Computed values

Formula, Space group, Case, Theory, Remark, e²qQ/h for ¹¹B [MHz], Electric field gradient asymmetry parameter, Voronoi spin population of the atom [electrons], l = 0 projected spin population in the atom's PAW sphere [electrons], N_p↑ − N_p↓ in the atom's PAW sphere [electrons]
h-boron nitride, "P6₃/mmc, hexagonal", "Mg_B–C_B pair, at the measured lattice, charge -1, spin 1/2, about C1 symmetry, nucleus: B with 3 N at 1.43 to 1.44 Å, 2.47 Å from the atom with the most spin", HSE06, this charge is never the stable one, 3.54, 0.01, 0.026, 0.001, 0.014